| compound | symmetry | system | method | remark | maximum atomic displacement in the host lattice [Å] |
|---|---|---|---|---|---|
| CsCrTe2 | No. 160 | neutral F interstitial defect, 28-atom cell | r²SCAN | - | 0.124 |
| NbSnPt2S8 | No. 12 | neutral Sn self-interstitial, 24-atom cell | r2SCAN+rVV10 | - | 0.568 |
| Mo4SSe6Te | No. 156 | neutral Te self-interstitial, 48-atom cell | r2SCAN+D3(BJ) | doubtful: the cells may differ in a second way, such as a distortion that only some of them made, so their differences needn't come from the stated change | 1.675 |
| YPt3Ni2 | No. 191 | neutral H interstitial defect, 36-atom cell | r²SCAN | - | 0.094 |
| Cs2RbAlCl6 | Fm-3m | neutral Rb interstitial, 30-atom cell | HSE06 | - | 1.343 |
| Pb7S4Se3 | P1 | neutral Se-on-Pb antisite (site 3 of 7), 28-atom cell | GGA-PBEsol | - | 0.539 |
| ordered Cd0.2Zn0.8Te | No. 8 | neutral Te self-interstitial, 30-atom cell | r²SCAN | - | 1.293 |
| NaNpCO5 | Pmn21 | neutral O interstitial, 32-atom cell | GGA-PBEsol | - | 2.591 |
| In2GaP3 | Pmn21 | neutral O interstitial, 24-atom cell | r²SCAN | - | 0.478 |
| Ba2Au3Si | No. 25 | neutral O interstitial defect, 24-atom cell | r²SCAN | - | 0.923 |
| ordered Sn0.1875Si0.8125 | No. 8 | neutral Si vacancy (site 12 of 13), 48-atom cell | GGA-PBEsol | - | 2.050 |
| 2H-silver nickel oxide | No. 194 | neutral F interstitial defect, 32-atom cell | r²SCAN | doubtful: the cells may differ in a second way, such as a distortion that only some of them made, so their differences needn't come from the stated change | 1.951 |